Within HSE06 on r²SCAN geometries, an O atom (bonded to 2 In, 1 Ga and 1 Zn at 1.94 to 2.23 Å) in a-InGaZnO4 model prepared by cooling at 270 K/ps (defect-free, quenched sample 3) (remark: such values missed their lab check; a learned potential made the glass) is found to have a ¹⁷O quadrupole coupling C_Q (eQV_zz/h) of 3.99 MHz.